Q: What does r2SCAN give for tetragonal Ca$_{2}$NiAl$_{4}$Sn$_{2}$ in I4/mmm, No. 139?
A: The reflectance (450 nm) is 54 %, the reflectance (550 nm) is 56 %, the reflectance (633 nm) is 50 % and the reflectance (650 nm) is 50 %.